DFT results

glassy In–Zn–Sn–Ge–O (20.6 at.% In, 13.2 at.% Zn, 4.5 at.% Sn, 2.9 at.% Ge and 58.8 at.% O) was studied in r²SCAN (remark: a learned potential made the glass), where its static dielectric constant equals 13.7.

glassy AsTeSe (atomic ratio As:Te:Se = 37:24:39) was studied in r²SCAN with HSE06's shift (remark: a learned potential made the glass; this method failed a lab check: Tauc gap, between like materials), where its calculated Tauc gap equals 1.10 eV.

Within r²SCAN+rVV10, glassy Bi–Al–Te–O (17.9 at.% Bi, 15.6 at.% Al, 5.4 at.% Te and 61.1 at.% O) (remark: a learned potential made the glass) is found to have a density of 6.433 g/cm³, a Young's modulus of 65.0 GPa, a mean coordination of the cations of 4.69, a mean bond length of 2.066 Å and a formation energy of -2.03 eV/atom.

Within r²SCAN, amorphous In92Mg8 oxide (remark: a learned potential made the glass) is found to have a static dielectric constant of 15.6.

amorphous Zn69In31 oxide was studied in r²SCAN (remark: a learned potential made the glass), where its static dielectric constant equals 12.9.

Within r²SCAN+rVV10, amorphous As31Sb15Se54 (remark: a learned potential made the glass) is found to have a density of 4.768 g/cm³, a Young's modulus of 15.9 GPa, a mean coordination of 2.49, a mean bond length of 2.512 Å and a formation energy of -0.0789 eV/atom.

Within r²SCAN+rVV10, glassy Al–Si–Zr–O (18.6 at.% Al, 9.1 at.% Si, 8.7 at.% Zr and 63.6 at.% O) (remark: a learned potential made the glass) is found to have a density of 3.525 g/cm³, a Young's modulus of 118 GPa, a mean coordination of the cations of 4.81, a mean bond length of 1.868 Å and a formation energy of -3.23 eV/atom.

Within r²SCAN with HSE06's shift, glassy Sn–Zn–Si–Ga–O (13.9 at.% Sn, 9.4 at.% Zn, 7.5 at.% Si, 6.8 at.% Ga and 62.4 at.% O) (remark: a learned potential made the glass) is found to have a refractive index at 633 nm of 1.892.

amorphous Si52B32P16 oxide was studied in r²SCAN (remark: a learned potential made the glass), where its static dielectric constant equals 3.85.

glassy GeSiSe (atomic ratio Ge:Si:Se = 24:12:64) was studied in r²SCAN+D3 (remark: a learned potential made the glass), where its calculated gap without tail states equals 1.78 eV.

glassy Si–Ca–Mg–Al–O–N (24.3 at.% Si, 7.9 at.% Ca, 7.9 at.% Mg, 4 at.% Al, 26.8 at.% O and 29.1 at.% N) was studied in r²SCAN with HSE06's shift (remark: a learned potential made the glass), where its calculated Tauc gap equals 4.90 eV and its refractive index at 633 nm equals 1.844.

Within r²SCAN+rVV10, glassy Si–B–Sr–O (28.3 at.% Si, 3.8 at.% B, 2.8 at.% Sr and 65.1 at.% O) (remark: a learned potential made the glass) is found to have a density of 2.392 g/cm³, a Young's modulus of 57.2 GPa, a mean coordination of the cations of 4.12, a mean bond length of 1.733 Å and a formation energy of -2.94 eV/atom.

glassy Al–Si–O (21 at.% Al, 15.8 at.% Si and 63.2 at.% O) was studied in r²SCAN (remark: a learned potential made the glass), where its static dielectric constant equals 6.12.

glassy Ta–Hf–Nb–O (19.4 at.% Ta, 5.6 at.% Hf, 4.4 at.% Nb and 70.6 at.% O) was studied in r²SCAN+rVV10 (remark: a learned potential made the glass), where its density equals 7.207 g/cm³, its Young's modulus equals 88.1 GPa, its mean coordination of the cations equals 5.69, its mean bond length equals 1.979 Å and its formation energy equals -3.10 eV/atom.

Within r²SCAN+rVV10, amorphous Hf74La14Ti12 oxide (remark: a learned potential made the glass) is found to have a density of 8.394 g/cm³, a Young's modulus of 130 GPa, a mean coordination of the cations of 6.41, a mean bond length of 2.150 Å and a formation energy of -3.70 eV/atom.

Within r²SCAN with HSE06's shift, amorphous Sb23Ge9Te63Se5 (remark: a learned potential made the glass) is found to have a refractive index at 1550 nm of 4.767.

Within r²SCAN with HSE06's shift, glassy Zn–Al–Ga–O (24.2 at.% Zn, 13.9 at.% Al, 6.7 at.% Ga and 55.2 at.% O) (remark: a learned potential made the glass) is found to have a refractive index at 633 nm of 1.834.

glassy GeAsTeSe (atomic ratio Ge:As:Te:Se = 22:27:36:15) was studied in r²SCAN (remark: a learned potential made the glass), where its static dielectric constant equals 17.7.

Within r²SCAN+rVV10, glassy SiCN:H (46 at.% Si, 14 at.% C, 13 at.% N and 27 at.% H, density 2.032 g/cm³) (remark: a learned potential made the glass) is found to have a Young's modulus of 87.8 GPa, a mean bond length of 1.999 Å, a formation energy of -0.134 eV/atom and a pressure of -1.3 GPa.

Within r²SCAN+rVV10, glassy Hf–Zr–Al–Si–O (23.1 at.% Hf, 5.8 at.% Zr, 3.4 at.% Al, 1.7 at.% Si and 66.1 at.% O) (remark: a learned potential made the glass) is found to have a density of 8.118 g/cm³, a Young's modulus of 150 GPa, a mean coordination of the cations of 6.22, a mean bond length of 2.081 Å and a formation energy of -3.63 eV/atom.

glassy Zn–In–Si–O (22.7 at.% Zn, 11.6 at.% In, 8.6 at.% Si and 57.2 at.% O) was studied in r²SCAN (remark: a learned potential made the glass), where its static dielectric constant equals 11.6.

glassy Al–Ti–Ta–Hf–O (17.5 at.% Al, 8.8 at.% Ti, 7 at.% Ta, 1.8 at.% Hf and 64.9 at.% O) was studied in r²SCAN+rVV10 (remark: a learned potential made the glass), where its density equals 5.036 g/cm³, its Young's modulus equals 132 GPa, its mean coordination of the cations equals 5.21, its mean bond length equals 1.908 Å and its formation energy equals -3.22 eV/atom.

glassy Sn–Ga–Hf–In–O (20.3 at.% Sn, 7.7 at.% Ga, 4.9 at.% Hf, 2.1 at.% In and 65 at.% O) was studied in r²SCAN with HSE06's shift (remark: a learned potential made the glass), where its calculated Tauc gap equals 2.79 eV and its refractive index at 633 nm equals 2.036.

amorphous Si81Mg19 oxynitride with 19% N was studied in r²SCAN+rVV10 (remark: a learned potential made the glass), where its density equals 2.534 g/cm³, its Young's modulus equals 94.5 GPa, its mean coordination of the cations equals 4.10, its mean bond length equals 1.738 Å and its formation energy equals -2.54 eV/atom.